Simulation summary

crystal, system, functional, B-N bond length of the newly formed bond in the product [angstrom]
β-Si₃N₄(0001) surface with 6.0 NH₂/nm² and 6.0 NH/nm², "reaction N-BCl2* + NH3 → N-BCl(NH2)* + HCl (co-reactant's ligand exchange; following N-H* + BCl3 → N-BCl2* + HCl; the grafted B is bonded to one NH of the surface), 1.50 nm² surface cell", r²SCAN+rVV10, 1.40